DFT results

## CoNbSi₂Ta (Imm2)
DFT-HSE06 results
calculated energy gap: 0.00 eV

## SbSiTe₂Y₄ (P2/m), phosphorus-on-tellurium substitution (site 2 of 2), dopant: P, 8.33%
DFT-r2SCAN results
unit-cell edge length a: 7.468 Å
b: 4.296 Å
lattice constant c: 7.509 Å
average nearest-neighbor distance at the 6-coordinate dopant site: 2.996 Å
lattice volume change on a per-atom basis: -0.871 %

## SrIn2SnO6 (R3), neutral In vacancy (site 2 of 2), 40-atom cell
DFT-r2SCAN results
net magnetic moment of the simulation cell (spin only): 3 μB
maximum site-projected spin moment: 0.294 μB

## ordered CdSe₀.₂₅Te₀.₇₅ (Pc), neutral cadmium vacancy (site 1 of 4), cell size N_atoms = 32
DFT-HSE06 results
remark: doubtful: the moment doesn't fit the electron count, so bands are partly filled on this k-mesh
calculated width of the largest electronic gap close to EF: 1.440 eV
calculated HOMO-LUMO energy gap ΔEHL: 0.000 eV
net magnetic moment of the simulation cell (spin only): 0.750 μB
maximum site-projected spin moment: 0.130 μB

## Cs6KNaS4 (I-42m)
r2SCAN+D4 results
calculated energy gap: 2.14 eV

## Y2GaSnGe (P21/m)
DFT-PBEsol results
electronic density of states near the Fermi level (within about 0.4 eV): 0.535 states/eV per atom

## trirutile-type Bi₂MgO₆, chromium-on-bismuth substitution, substitution level 1/8
DFT-PBEsol results
substitution energy E_sub: -2.22 eV

## B₂O₉S₂, neutral oxygen vacancy (site 5 of 5) in a sheet, cell size N_atoms = 52
DFT-PBEsol results
remark: doubtful
IP: 8.67 eV

## Bi₂GaHf₆ (P6̄2m)
TASK results
electronic density of states near the Fermi level (within about 0.2 eV): 0.264 states/eV per atom

## ordered Hf₀.₅ZrTi₀.₅N (Amm2), oxygen-on-nitrogen substitution (next to 2 Hf, 2 Ti and 2 Zr), substitution level 1/8
DFT-PBEsol results
electronic density of states near the Fermi level (within about 0.4 eV): 0.514 states/eV per atom

## Ca₂In₈Rh (P4/mmm)
DFT-r2SCAN results
unit-cell edge length a: 4.657 Å
lattice constant c: 12.21 Å

## CsF₆HgSc (P312)
DFT-HSE06 results
unit-cell edge length a: 5.957 Å

## Ge₂LaMnPd (I4̄m2)
DFT-HSE06 results
magnetization M: 0.85 μB per atom

## Mn2CoO6 (C2/m)
r2SCAN+D3(BJ) results
remark: not the ground state
mean layer spacing: 4.479 Å

## Cu₃Ge₄La₂Mn (C222)
HISS results
electronic density of states near the Fermi level (within about 0.4 eV): 0.210 states/eV per atom
near-EF spin polarization: 18.30 %
maximum site-projected spin moment: 4.323 μB

## Ag₅Pd₄Sn₃ (P3m1)
BEEF-vdW results
electronic density of states near the Fermi level (within about 0.4 eV): 0.366 states/eV per atom